First-principles data

| Compound | System | Method | Remark | Valence band edge of GaSe-type AlTe relative to the vacuum below the polar layer [eV] | Conduction band edge of GaSe-type AlTe relative to the vacuum below the polar layer [eV] |
|---|---|---|---|---|---|
| monolayer AlTe isostructural with GaSe, on a monolayer of polar In2S3 isostructural with α-In2Se3 | (1×1)/(1×1) supercell, polar-layer lattice strained to fit, out-of-plane dipole of the polar layer away from the GaSe-type AlTe on its sixfold side | HSE06 on r2SCAN+rVV10 geometries | not checked against measurements | -4.583 | -2.241 |